DFT results

crystal  symmetry  method  result
K2IrTa3O12  R-3m  DFT (r2SCAN)  shortest Ir–O distance 1.88 Å; shortest Ta–O distance 1.96 Å; shortest K–O distance 3.05 Å
C12H10BiI3N2  P-1  r2SCAN+rVV10  shortest H–C distance 1.08 Å; shortest N–C distance 1.34 Å; shortest C–C distance 1.35 Å; shortest N–Bi distance 2.52 Å; shortest H–I distance 2.91 Å; shortest Bi–I distance 2.92 Å
Y₆Mg₅Zn  Cmmm, orthorhombic  DFT (r2SCAN)  shortest Y–Zn distance 3.16 Å; shortest Y–Mg distance 3.22 Å
Mg₂NbPd₃Sb₃  Cc, monoclinic  DFT (r2SCAN)  shortest Nb–Pd distance 2.63 Å; shortest Pd–Sb distance 2.69 Å; shortest Mg–Pd distance 2.73 Å
Rh2Pt6Zn  C2/m  DFT (r2SCAN)  shortest Pt–Zn distance 2.68 Å; shortest Pt–Pt distance 2.71 Å; shortest Rh–Pt distance 2.71 Å
YNi₂Si₂  I4/mmm, tetragonal  DFT (r2SCAN)  shortest Ni–Si distance 2.29 Å; shortest Y–Si distance 3.05 Å
Y₇GeS₅  Cmcm, orthorhombic  DFT (r2SCAN)  shortest Y–S distance 2.70 Å; shortest Y–Ge distance 2.88 Å
Cs₃PtP₂  C2/c, monoclinic  r2SCAN+rVV10  shortest P–P distance 2.18 Å; shortest Pt–P distance 2.28 Å; shortest Cs–P distance 3.43 Å; shortest Cs–Pt distance 3.52 Å
Pd₆Sn₂Si  P6̄2m, hexagonal  DFT (r2SCAN)  shortest Pd–Si distance 2.43 Å; shortest Pd–Sn distance 2.67 Å
Sr₈Rh₃IrO₁₆  I4̄, tetragonal  DFT (r2SCAN)  shortest Ir–O distance 1.96 Å; shortest Rh–O distance 1.97 Å; shortest Sr–O distance 2.44 Å
C10H16Cl4Se  C2/c  r2SCAN+rVV10  shortest C–H distance 1.09 Å; shortest C–Cl distance 1.80 Å; shortest C–Se distance 1.99 Å; shortest Se–Cl distance 2.39 Å
Li₂Cu₂TiS₄  I4̄2m, tetragonal  DFT (r2SCAN)  shortest Ti–S distance 2.26 Å; shortest Cu–S distance 2.34 Å; shortest Li–S distance 2.43 Å
AgNb₂Te₄  Pm, monoclinic  r2SCAN+rVV10  shortest Ag–Te distance 2.70 Å; shortest Nb–Te distance 2.76 Å
Y₆Cu₅Ag  Cmmm, orthorhombic  DFT (r2SCAN)  shortest Y–Cu distance 2.98 Å; shortest Y–Ag distance 3.05 Å
Ba2Pd6P3  P-62m  DFT (r2SCAN)  shortest Pd–P distance 2.40 Å; shortest Ba–Pd distance 3.13 Å
LaRuIn₂  Cmcm, orthorhombic  DFT (r2SCAN)  shortest La–Ru distance 2.40 Å; shortest Ru–In distance 2.85 Å
Na₂InCl₅  Cmcm, orthorhombic  r2SCAN+rVV10  shortest In–Cl distance 2.44 Å; shortest Na–Cl distance 2.71 Å
Ca3PdAg2  P4/mmm  DFT (r2SCAN)  shortest Ca–Pd distance 3.07 Å; shortest Ca–Ag distance 3.17 Å
ZrRhPd₂  P4/mmm, tetragonal  DFT (r2SCAN)  shortest Pd–Pd distance 2.78 Å; shortest Zr–Rh distance 2.78 Å
CuAg₅  C2/m, monoclinic  DFT (r2SCAN)  shortest Cu–Ag distance 2.72 Å; shortest Ag–Ag distance 2.79 Å
C₁₅H₁₀ClNO₄S  P1̄, triclinic  r2SCAN+rVV10  shortest H–N distance 1.02 Å; shortest H–O distance 1.02 Å; shortest C–H distance 1.08 Å; shortest C–O distance 1.25 Å; shortest C–C distance 1.38 Å; shortest O–S distance 1.44 Å
La₆RuRhIn₂  R3̄, rhombohedral  DFT (r2SCAN)  shortest La–Ru distance 2.76 Å; shortest La–Rh distance 2.81 Å; shortest La–In distance 3.37 Å
Na3NdSm2S6  C2/m  DFT (r2SCAN)  shortest Sm–S distance 2.81 Å; shortest Nd–S distance 2.84 Å; shortest Na–S distance 2.93 Å
YScO₂Te  P2₁/m, monoclinic  DFT (r2SCAN)  shortest Sc–O distance 2.05 Å; shortest Y–O distance 2.23 Å; shortest Sc–Te distance 3.00 Å